According to HSE06, triclinic C14H10N2NiO4S4 (P-1) has a theoretical energy gap of 1.85 eV.
According to r2SCAN+U, orthorhombic Mg3Mn2O8 (Cmce) has a theoretical energy gap of 1.43 eV.
According to r2SCAN+U, triclinic K2FeNp3O12 (P-1) has a theoretical energy gap of 1.38 eV.
According to HSE06, orthorhombic MnFeRhGe (Pmn2_1) has a theoretical energy gap of 0.00 eV.
According to HSE06, Tl2AuBr5 (C2/m) has a theoretical energy gap of 1.41 eV.
According to r2SCAN, YAu2 (Cmcm) has a theoretical energy gap of 0.00 eV.
According to HSE06, rhombohedral NpTeO6 (R-3) has a theoretical energy gap of 2.72 eV.
According to HSE06, orthorhombic Mg3MnSe4 (Pmn2_1) has a theoretical energy gap of 3.42 eV.
At the r2SCAN level, orthorhombic Ba3Cu2Al9 (Immm) shows a theoretical energy gap of 0.00 eV.
At the HSE06 level, tetragonal Y2MnO4(AsO4) (I-4m2) shows a theoretical energy gap of 3.29 eV.
At the HSE06 level, Ba4Mn3TiO12 (R-3m) shows a theoretical energy gap of 3.61 eV.
At the HSE06 level, tetragonal Ag3PSe4 (I-42m) shows a theoretical energy gap of 1.28 eV.
At the r2SCAN level, La2MoSiO8 (P21/c) shows a theoretical energy gap of 3.11 eV.
According to HSE06, orthorhombic SrPbSiO4 (P2_12_12_1) has a theoretical energy gap of 4.95 eV.
According to HSE06, monoclinic Fe2RuBr8 (C2/m) has a theoretical energy gap of 1.51 eV.
According to HSE06, 1T-HfSe2 (P-3m1) has a theoretical energy gap of 1.16 eV. Measurements on it find a band gap of 1.1 eV.
According to HSE06, monoclinic Li2NbOF5 (C2) has a theoretical energy gap of 6.57 eV.
At the HSE06 level, Na2Mn(SO4)2·4H2O (P21/c) shows a theoretical energy gap of 5.61 eV.
At the HSE06 level, monoclinic Rb6ZnFeO5 (Cm) shows a theoretical energy gap of 2.23 eV.
According to r2SCAN, rhombohedral CsBe2GaF8 (R-3m) has a theoretical energy gap of 6.97 eV.
According to r2SCAN, trigonal Sc2MgHf2 (P-3m1) has a theoretical energy gap of 0.00 eV.
According to HSE06, orthorhombic CuAu4Ga (Cmmm) has a theoretical energy gap of 0.00 eV.
At the HSE06 level, monoclinic AgPb3Br6Cl2 (C2/m) shows a theoretical energy gap of 0.00 eV.
According to HSE06, monoclinic NaBa4B10O18ClF2 (P2_1/c) has a theoretical energy gap of 6.69 eV.